DFT results

YAu₃ [Pm3̄m] by PBEsol => B0 119 GPa
Ga₂SeS [R3m] by PET-OMAD-S+D3(BJ) (machine-learned potential) => B0 41 GPa
alpha-tin [Fd3̄m] by PBE => B0 36 GPa [experimental value: bulk modulus 42.6 GPa (α (diamond cubic))]
TiPdSi₄ [R3̄m] by PET-OMat-S (machine-learned potential) => B0 114 GPa
MgCuO₂ [Cm] by MACE-MPA-0 (machine-learned potential) => B0 121 GPa
YScAlN₃ [P3m1] by SevenNet-l3i5 (machine-learned potential) => B0 180 GPa
Al₂PAs [R3m], lattice fixed to that of Ga₂PAs by PBE => B0 71 GPa
fluorite-type tin dioxide by rigid-ion Morse (force field) => B0 233 GPa [experimental value: SnO2 (P42/mnm): bulk modulus 205 GPa]